Calculated properties

Task: estimate the DFT-r2SCAN result for a substitutional Nb atom ($\mathrm{Nb_{Ge}}$) in diamond-cubic Ge (q = 0, S = 1/2, Nb displaced from the lattice site, akin to an interstitial–vacancy complex) (remark: rough, as its electronic state depends on the k-points).
Answer: closest Nb···Ge contact distance among Ge atoms adjacent to Nb or to its site before relaxation 2.52 Å, k$_{stretch}$(Nb–Ge) for the Ge closest to Nb among those adjacent to it or to its initial site 8.4 eV/Å², d(Nb–Ge) for the 2nd closest Ge neighboring Nb or its starting site 2.59 Å, spring constant for stretching between niobium and the 2nd closest germanium atom adjacent to it or to its initial position 5.9 eV/Å², d(Nb–Ge) for the 3rd–4th closest Ge atoms among the neighbours of Nb and of its original site 2.64 Å and k$_{stretch}$(Nb–Ge) for the 3rd–4th closest Ge to Nb among those adjacent to it or to its initial site 5.6 eV/Å²